## SiO<sub>2</sub>(101) (α-cristobalite, 4.9 single silanols/nm²), band of the O-H stretch of OH bonded to Si (one mode per cell) at the reacting site after the step O-H* + SiMe3(NMe2) → O-SiMe3* + HNMe2, 1.6 nm² supercell
rev-vdW-DF2 results
remark: not checked against measurements; the product may have lower forms
IR band intensity per simulation cell (electric field along the surface normal): 13 km/mol

## HZO (HfZrO<sub>4</sub>) [Pc], interstitial N (N<sub>i</sub>), overall spin moment 0 μB when the defect charge is +5, 1 μB when it is +4, metastable arrangement when it is +5
HSE06 results
remark: a lower electronic state was found; one charge is never the lowest (negative U); an unsure charge correction; the carrier changes its orbital on the way; a lower structure may be missing; the host also self-traps holes; such barriers missed their lab check, and real ones can be far lower
classical barrier to hole trapping by the defect in charge state +4, from configuration-coordinate curves: 0.33 eV
Marcus hole-capture barrier, q = +4: 0.26 eV

## Ir [Fm-3m], adsorbed atomic Cl on the (111) surface, unreconstructed, with the B step (close-packed, with a triangular microfacet), on the vicinal (332) surface with terraces 12.5 Å wide, one Cl per 8.1 Å of step, with Cl at the step, bonded to 2 Ir of the step's edge
PBEsol results
remark: not checked against measurements
energy relative to the most stable terrace site: -0.58 eV

## Mo_Al near the amorphous Al<sub>2</sub>O<sub>3</sub>/MoS<sub>2</sub> monolayer heterointerface, 5.0 Å into the amorphous Al2O3 from interface 1, at a site bonded to 4 O, Fermi level at the VBM of monolayer MoS2, against bcc Mo and fcc Al
HSE06+D3(BJ) results
remark: one site in one model; includes a wider rearrangement of the stack; a hybrid's energy for a metal is a doubtful reference; not checked against measurements
E<sub>f</sub> (q = +2): 1.39 eV

## monoclinic arsenic triselenide [P2<sub>1</sub>/c], Be replacing As (Be<sub>As</sub>), 4e Wyckoff site, 3 Se neighbours, mean distance 2.42 Å
r²SCAN+rVV10 with HSE06 band edges results
remark: this method missed its lab check
highest stable defect charge state: 1 e
lowest stable charge state: -1 e

## one Sn adatom on adsorbate-free wurtzite ZnO(10-10)
HSE06+D3(BJ)//r²SCAN+rVV10 results
remark: the same calculation in r2SCAN+rVV10 missed its lab check on metal adatoms; the adatom is metastable, as it's lower once it enters or rearranges the surface
energy of adsorption from the free atom (negative for stable adsorption): -2.512 eV

## HfC [Fm-3m], B trapped at a vacancy of Hf, B next to 4 C, host C displaced off the lattice sites
r2SCAN results
remark: not checked against measurements; the lone vacancy reconstructs, with host C displaced off the lattice sites
interstitial B–vacancy binding energy without zero-point correction (positive = attractive): 4.97 eV
E<sub>b</sub> of interstitial B to the vacancy (with ZPE, E<sub>b</sub> > 0 for attraction): 5.00 eV

## H-precovered GaN(0001), reaction site excepted, reaction N2H4(g) + C2H5* → N2H3* + C2H6(g) (exchange with a surface group; the molecule's H atom bonds to the surface group's C atom, and the rest of the molecule stays on the surface) at a surface Ga atom, 0.75 ML H coverage, H on an adjacent Ga, 1.05 nm² surface cell
ωB97M-V//r²SCAN+rVV10 results
remark: not checked against measurements; the barrier may be largely the molecule's release from another site
activation barrier relative to the adsorbed state: 1.72 eV
relative energy of the transition state (zero = separated reactants): -0.22 eV
reverse activation barrier measured from the adsorbed final state: 0.43 eV